{"formula": "CoSi2", "sg": "Fm-3m, #225", "case": "one added atom of copper, having replaced one Co by kick-out, that Co pushed off its site", "xc": "GGA-PBEsol", "remark": "not checked against measurements", "formation energy relative to the most stable Cu site in the extreme Co-rich limit, where a native defect has zero formation energy [eV]": 0.13, "formation energy relative to the most stable Cu site in the extreme Si-rich limit, where a native defect has zero formation energy [eV]": 0.98, "E_f − E_f,min for Cu sites at mid-range chemical potentials [eV]": 0.55}